Calculated properties

* (112)-oriented orthorhombic LaNiIn4 surface (Cmcm, orthorhombic), outermost layer In, subsurface Ni: r²SCAN surface energy per unit area 0.84 J m-2
* (111)-oriented cubic CeSn3 surface (Pm-3m, cubic), outermost layer CeSn3, subsurface CeSn3: r²SCAN surface energy per unit area 0.56 J m-2
* Bi2Pt2O7 (Fd-3m), (100) surface, ending in half a plane of Bi2Pt2 over O: r²SCAN surface energy per unit area 1.19 J m-2
* (100)-oriented orthorhombic Pr3Ag4Sn4 surface (Immm, orthorhombic), outermost layer Pr3Ag4Sn4, subsurface Pr3Ag4Sn4: r²SCAN surface energy per unit area 1.19 J m-2
* (111)-oriented beta-W surface, outermost layer half a plane of W, subsurface 3 W: r²SCAN surface energy per unit area 3.94 J m-2 [measured: W (Im-3m): mean surface energy = 2.8 J/m² (solid-vapor surface)]
* (010)-oriented monoclinic Zn4MnTe5 surface (Cm, monoclinic), outermost layer Zn4MnTe5, subsurface Zn4MnTe5: r²SCAN+rVV10 surface energy per unit area 0.46 J m-2
* ThCr2B6 (Immm), (121) surface, ending in 2 B over CrB: r²SCAN surface energy per unit area 2.29 J m-2
* (100)-oriented cubic La5Ru3Al2 surface (I213, cubic), outermost layer half a plane of La2Ru2, subsurface La: r²SCAN surface energy per unit area 1.08 J m-2
* (100)-oriented beta-FeSO4 surface, outermost layer O, subsurface S and 3 O: r²SCAN+U surface energy per unit area 0.74 J m-2
* (010)-oriented monoclinic Sr2GdRuO6 surface (P21/c, monoclinic), outermost layer O, subsurface O and Sr: r²SCAN surface energy per unit area 1.24 J m-2
* (100)-oriented orthorhombic NH4BePO4 surface (Pna21, orthorhombic), outermost layer half a plane of H, subsurface half a plane of N2H4O2, half a plane of H and Be: r²SCAN surface energy per unit area 0.50 J m-2
* CaGa2 (P63/mmc), (10-12) surface, ending in Ga over Ga and 2 Ca: r²SCAN surface energy per unit area 0.94 J m-2
* (010)-oriented monoclinic La3Ag4Si2 surface (C2/m, monoclinic), outermost layer La3Ag4Si2, subsurface La3Ag4Si2: r²SCAN surface energy per unit area 1.17 J m-2
* V2Pd3 (I4/mmm), (001) surface, ending in Pd over V: r²SCAN surface energy per unit area 1.31 J m-2
* (0001)-oriented rhombohedral SnVO2 surface (R-3m, rhombohedral), outermost layer half a plane of Sn, subsurface O: r²SCAN surface energy per unit area 0.38 J m-2
* (20-23)-oriented hexagonal ErZnTl surface (P63/mmc, hexagonal), outermost layer half a plane of Er, subsurface Zn: r²SCAN surface energy per unit area 1.15 J m-2